Calculations on KCuThSe3 (Cmcm) with r2SCAN yield a ΔH_f of -1.55 eV atom⁻¹.

With HSE06, we obtain for wurtz-stannite CdAg2GeS4 a calculated VBM–CBM gap of 1.76 eV. As measured, CdAg2GeS4 (orthorhombic) has a band gap of 2.32 eV.